Within r²SCAN with spin–orbit coupling, valence-band holes in Hg₅Te₄S (R3m) (remark: The undoped crystal's own electrons and holes change the coefficient by 10 μV/K or more up to 10¹⁹ per cm³ at 300 K, up to 10²⁰ at 600 K and up to 10²⁰ at 900 K, and the second set's often at heavier doping and lower temperature too. Those values, of which some even have their sign reversed, hang on the gap, and on giving electrons and holes the same relaxation time. r2SCAN usually makes a gap too narrow. HSE06 gives these bands no gap) is found to have a Seebeck coefficient at 300 K and a carrier concentration of 1e+18 cm⁻³ of 28 μV K⁻¹, a Seebeck coefficient at 300 K and a carrier concentration of 1e+19 cm⁻³ of 101 μV K⁻¹, a Seebeck coefficient at 300 K and a carrier concentration of 1e+20 cm⁻³ of 78 μV K⁻¹ and a Seebeck coefficient at 300 K and a carrier concentration of 1e+21 cm⁻³ of 25 μV K⁻¹.
Within DFT-r2SCAN, Mg₂Ti₃O₈ (P6₃mc) (remark: has imaginary modes) is found to have an optical dielectric constant of 4.59, an index of refraction of 2.14, a birefringence δ of 0.462, a normal-incidence reflectivity from ε∞ of 0.132, an electronic polarizability αe of 18.4 Å³ per formula unit and a frequency of the highest polar LO mode of 767 cm⁻¹.
Cu₂ScGaO₄ (P-3m1) (calculated at 600 K) was studied in DFT-r2SCAN, where its ω at 50% κph accumulation equals 94 cm⁻¹ and its ω at 90% κph accumulation equals 287 cm⁻¹.
Within DFT-r2SCAN, CoSbTe (Pmn2₁) is found to have a superconducting transition temperature for μ* = 0.10 of 0.00 K and a superconducting transition temperature for μ* = 0.16 of 0.00 K.